{"formula": "rhombohedral InZnPS", "sg": "R3m", "xc": "DFT (r2SCAN)", "compression modulus [GPa]": 69}